Computed values

Sr2SnTe3 (Pmn21) by r2SCAN+rVV10 => mean atomic volume 35.7 Å^3/atom
Li9Sm3Zn4 (P4/mmm) by DFT (PBEsol) => mean atomic volume 20.5 Å^3/atom
Li2Ca4Si2O (I4/mmm) by DFT (r2SCAN) => mean atomic volume 19.4 Å^3/atom
Sr2TiReO6 (Fm-3m) by DFT (r2SCAN) => mean atomic volume 12.2 Å^3/atom